Crystal & Symmetry & Theory & Result \\
\hline
Te$_{3}$Se$_{5}$O$_{18}$ & R3, #146 & r2SCAN+D3(BJ) & cell volume per atom 12.9 Å³/atom \\
WNb$_{2}$ & I4/mmm, #139 & RPA@r2SCAN & E$_{f}$ -0.01 eV atom⁻¹ \\